When the point defect S_Se (3-fold site) in Mo4GaSe8 (I-4m2, #119) (substitution level 1/16) is calculated with AM05 (remark: doubtful: the cells may differ in a second way, such as a distortion that only some of them made, so their differences needn't come from the stated change), the density of electronic states g(E) within roughly 0.4 eV on either side of the Fermi level is 0.436 states/eV per atom, the spin polarization near the Fermi level is -7.76 %, the total spin magnetic moment of the cell is 1.686 Bohr magnetons and the highest spin moment of any atom is 0.209 Bohr magnetons.
When a sheet of Ni2Se3S (C2/m) (1 layer) is calculated with HSE06+D3(BJ) (remark: doubtful: it includes the strain energy of another functional's geometry), the ΔH_f is -0.20 eV atom⁻¹.